formula & symmetry & system & functional & result \\
\hline
VAlO4 & P3_121 & - & DD-RSH-CAM & computed DD-RSH-CAM Eg(min. direct) − Eg(fundamental) 0.02 eV \\
YCuO2 & P21/m & - & r2SCAN+U, for its lowest face & surface energy 0.37 J m-2; surface ionization energy 5.15 eV \\
Ta2ZrC2 & R-3m & (0001) surface & DFT-r2SCAN & surface energy 3.01 J m-2 \\
Al12LaSrBaLi4CsN16 & I-4 & - & DFT-HSE06 & computed Eg (direct) 3.82 eV \\
CdRb2O2 & Pbcn & - & DFT-r2SCAN & magnetic moment 0.00 Bohr magnetons per atom \\
CuCaSF & P4/nmm & (103) surface & DFT-r2SCAN & surface energy 0.76 J m-2 \\
AlZrY4Si2 & C2/m & non-spin-polarized & DFT-r2SCAN & ρ 4.52 g/cm3; cohesive energy 5.02 eV/atom; DOS at EF 0.728 per eV per atom \\
brannerite-type Ti2ThO6 & - & - & DFT-r2SCAN & G 69 GPa; Young's modulus E 182 GPa \\
Ir3O7 & P4_2/mnm & - & DFT-r2SCAN & mean atomic volume 11.0 Å3/atom \\
Sn15MoGe16Si31As & P1 & - & r2SCANh & ρ 4.32 g/cm3; formation energy ΔEcp relative to the most competing phases 161 meV/atom \\
Sc3InO6 & Pcca & - & DFT-HSE06 & computed Eg (direct) 4.92 eV; ρ 4.72 g/cm3; formation energy ΔEcp relative to the most competing phases 15 meV/atom \\
Ta5H4S2 & I4/mmm & (001) surface & DFT-r2SCAN & WF 3.80 eV \\